Calculated properties

SrMgS2 [P4/mmm] was studied in r2SCAN meta-GGA, where its volume per atom equals 23.3 A^3/atom. ZnSb2 [Pa-3] was studied in DFT-LDA (remark: without LO-TO splitting), where its highest-frequency Γ mode without LO–TO splitting equals 178 cm⁻¹.